DFT results

| crystal | space group | theory | lowest optical phonon at the zone centre (negative if imaginary) [cm⁻¹] |
|---|---|---|---|
| RuIr₇ | Fm3̄m | PBEsol | 110.4 |